First-principles data

compound	space group	system	functional	remark	result
tungsten carbide	P-6m2	Ni replacing W (NiW), rich limits from the elemental reference phases or the onset of spontaneous vacancy formation, neglecting secondary compound phases	r2SCAN	not checked against measurements	solution energy (W-rich, Ni from bulk Ni) 3.52 eV; solution energy (C-rich, Ni from bulk Ni) 3.06 eV
iridium	Fm-3m	substitutional La impurity (LaIr)	RPBE on r2SCAN geometries	not checked against measurements; may not be converged with the cell's size	solution energy (against bulk La) 1.66 eV
Al interstitial in a-Y2Si2O7	-	+3 charge state, Fermi level at the middle of the gap, averaged over supercells using the most stable site in each	HSE06 on r2SCAN geometries	not checked against measurements; a learned potential made the glass	solution energy (against a free Al atom) -7.33 eV
Sn interstitial in a-TaC	-	initially placed in the largest voids and relaxed, averaged over sites	r2SCAN	not checked against measurements; a learned potential made the glass; the glass settled further at some sites	solution energy (against bulk Sn) 1.49 eV
hydrogenated amorphous silicon carbide (SiC:H) with 42% H (modelled as Si40C44H60)	-	one CO2 molecule, at one cell's lowest site, centred 2.49 Å from the nearest atom of the undisturbed glass, closest contact O to H 2.32 Å	r2SCAN+rVV10	not checked against measurements; the glass is a bond-switching model; for the intact gas, which may also react with the glass	solution energy (from the free gas, negative if bound) -0.38 eV; zero-point correction to the solution energy 0.03 eV
methyl-terminated OSG (SiCOH) with Me/Si ≈ 0.67 (Si27C18O45H54 cell)	-	one Ar atom, deepest energy well in a single cell, centered 2.81 Å from the closest atom of the undisturbed matrix, with a closest contact of 2.90 Å between Ar and H	rev-vdW-DF2 on r2SCAN+rVV10 geometries	not checked against measurements; the glass is a bond-switching model	solution energy (from the free gas, negative if bound) -0.19 eV
extra La atom in H-free amorphous silicon oxycarbide with 9% C	-	q = 0, ensemble mean over amorphous models, lowest-energy site in each	r2SCAN+rVV10 on r2SCAN geometries	not checked against measurements; the glass is a bond-switching model	solution energy (against bulk La) -0.90 eV; solution energy (against a free La atom) -5.12 eV
an extra Ru atom in amorphous Al3O3N	-	charge +2, Fermi level at mid-gap, mean over cells' lowest sites	HSE06 on r2SCAN geometries	not checked against measurements; a learned potential made the glass	solution energy (against a free Ru atom) -2.26 eV
WN	Pm-3m	Ru on N's site	r2SCAN	not checked against measurements	solution energy (against bulk Ru and N2) 2.75 eV
sp²-bonded amorphous BN with a single In interstitial	-	+1 charge state, Fermi level at the middle of the gap, averaged over supercells using the most stable site in each	r2SCAN	not checked against measurements; the glass is a bond-switching model; the glass settled further in some cells	solution energy (against bulk In) 0.40 eV; solution energy (against a free In atom) -2.00 eV
an extra La atom in amorphous SiOCN with 11% H	-	charge +2, Fermi level at mid-gap, mean over cells' lowest sites	PBEsol on r2SCAN geometries	not checked against measurements; the glass is a bond-switching model; charge or spin leaves the guest in some cells	solution energy (against bulk La) 0.32 eV; solution energy (against a free La atom) -4.42 eV
gallium interstitial in amorphous hydrogenated silicon, 10 at.% hydrogen	-	+1 charge state, Fermi level at the middle of the gap, averaged over supercells using the most stable site in each	HSE06 on r2SCAN geometries	not checked against measurements; a learned potential made the glass	solution energy (against a free Ga atom) -2.55 eV
amorphous Si42C10O64 cell representing H-free SiOC with 9 at.% C	-	one Cl2 molecule, deepest energy well in a single cell, centered 3.08 Å from the closest atom of the undisturbed matrix, with a closest contact of 2.71 Å between Cl and O	PBE0-D3(BJ) on r2SCAN+rVV10 geometries	not checked against measurements; the glass is a bond-switching model; for the intact gas, which may also react with the glass	solution energy (from the free gas, negative if bound) -0.61 eV
Pd interstitial in a-Ti37Al27C36	-	initially placed in the largest voids and relaxed, averaged over sites	RPBE on r2SCAN geometries	not checked against measurements; a learned potential made the glass	solution energy (against bulk Pd) -0.89 eV
nickel monosilicide	Pnma	Li replacing Si (LiSi)	RPBE on r2SCAN geometries	not checked against measurements	solution energy (against bulk Li and bulk Si) 0.36 eV
densified SiO2 glass	-	one NO molecule, deepest energy well in a single cell, centered 2.51 Å from the closest atom of the undisturbed matrix, with a closest contact of 2.57 Å between N and O	PBE0-D3(BJ) on r2SCAN+rVV10 geometries	not checked against measurements; the glass is a bond-switching model; the search can miss sites where the gas takes an electron or reacts	solution energy (from the free gas, negative if bound) 0.19 eV